Task: estimate the DFT (r2SCAN) result for an O atom (bonded to 2 In and 1 Ga; 2.65 Å from the defect) at interstitial H (charge +1; as a hydroxyl; nearest metals Ga at 2.3 Å, In at 2.5 Å, In at 2.5 Å, Ga at 2.6 Å and Ga at 2.8 Å) in amorphous indium gallium zinc oxide with an atomic ratio of In:Ga:Zn = 1:4:1 (remark: such values missed their lab check; a learned potential made the glass).
Answer: electric quadrupole coupling constant C_Q of the O-17 nucleus 4.75 MHz and electric field gradient asymmetry parameter 0.36

Task: estimate the DFT (r2SCAN) result for an O atom (bonded to 1 Ga and 2 Zn; 3.60 Å from the defect) at interstitial H (charge -1; as H on metal; nearest metals Zn at 1.7 Å, Zn at 1.7 Å, Zn at 2.2 Å, Zn at 2.8 Å and Zn at 3.4 Å) in amorphous Ga-Zn-O with Ga:Zn = 1:5 (remark: such values missed their lab check; a learned potential made the glass; usually not the lowest form at this charge).
Answer: electric quadrupole coupling constant C_Q of the O-17 nucleus -4.68 MHz and electric field gradient asymmetry parameter 0.78

Q: What does LAK on r²SCAN geometries give for an O atom (bonded to 2 Ga and 1 Zn; 3.80 Å from the defect) at interstitial H (charge -1; as a hydroxyl; nearest metals Zn at 2.4 Å, Zn at 2.6 Å, Zn at 2.6 Å, Zn at 2.6 Å and Zn at 2.7 Å) in amorphous Ga-Zn-O with Ga:Zn = 1:2 (remark: such values missed their lab check; a learned potential made the glass; metals trap two of the electrons, and in HSE06 such forms are almost never as stable as charge +1; includes a lasting rearrangement of the glass)?
A: The electric quadrupole coupling constant C_Q of the O-17 nucleus is 4.29 MHz.

Task: estimate the HSE06 on r²SCAN geometries result for an O atom (bonded to 1 In, 1 Ga and 1 Zn; 3.13 Å from the defect) at an O vacancy holding two H (charge +2; as one H on metal and a hydroxyl; the missing O was bonded to 2 In, 1 Ga and 1 Zn; nearest metals Zn at 2.0 Å, In at 2.2 Å, In at 2.3 Å, Ga at 2.5 Å and In at 3.4 Å) in amorphous In-Ga-Zn oxide (In:Ga:Zn = 1:2:1) (remark: such values missed their lab check; a learned potential made the glass).
Answer: electric quadrupole coupling constant C_Q of the O-17 nucleus 2.92 MHz

Task: estimate the DFT (r2SCAN) result for an O atom (bonded to 2 Ga and 2 Zn; 3.68 Å from the defect) at an O vacancy with one H 2.5 Å away (charge -1; as H on metal; the missing O was bonded to 2 Ga and 2 Zn; the metals nearest to the vacant site are Zn at 1.6 Å, Ga at 2.1 Å, Ga at 2.2 Å, Zn at 2.4 Å and Ga at 3.6 Å) in amorphous Ga-Zn-O with Ga:Zn = 2:1 (remark: such values missed their lab check; a learned potential made the glass; metals trap two of the electrons).
Answer: electric quadrupole coupling constant C_Q of the O-17 nucleus -2.02 MHz and electric field gradient asymmetry parameter 0.63

Task: estimate the LAK on r²SCAN geometries result for an O atom (bonded to 1 Ga and 3 Zn; 4.00 Å from the defect) at an O vacancy (charge +2; the missing O was bonded to 2 Ga and 2 Zn; nearest metals Ga at 2.2 Å, Zn at 2.4 Å, Zn at 2.5 Å, Ga at 2.6 Å and Ga at 3.2 Å) in amorphous Ga-Zn-O with Ga:Zn = 1:1 (remark: such values missed their lab check; a learned potential made the glass).
Answer: electric quadrupole coupling constant C_Q of the O-17 nucleus 2.51 MHz

Task: estimate the LAK on r²SCAN geometries result for an O atom (bonded to 2 In and 2 Zn; 3.50 Å from the defect) at an O vacancy (charge 0; the missing O was bonded to 3 In and 2 Zn; nearest metals Zn at 1.6 Å, In at 1.9 Å, In at 2.4 Å, Zn at 2.4 Å and In at 2.7 Å) in amorphous In-Zn-O with In:Zn = 1:2 (remark: such values missed their lab check; a learned potential made the glass; includes a lasting rearrangement of the glass).
Answer: electric quadrupole coupling constant C_Q of the O-17 nucleus -1.18 MHz

Q: What does HSE06 on r²SCAN geometries give for an O atom (bonded to 3 In and 1 Zn; 3.91 Å from the defect) at interstitial H (charge +1; as a hydroxyl; nearest metals In at 2.4 Å, In at 2.4 Å, Ga at 2.4 Å, Zn at 2.6 Å and Zn at 3.2 Å) in amorphous In-Ga-Zn oxide (In:Ga:Zn = 3:1:2) (remark: such values missed their lab check; a learned potential made the glass)?
A: The electric quadrupole coupling constant C_Q of the O-17 nucleus is -2.17 MHz.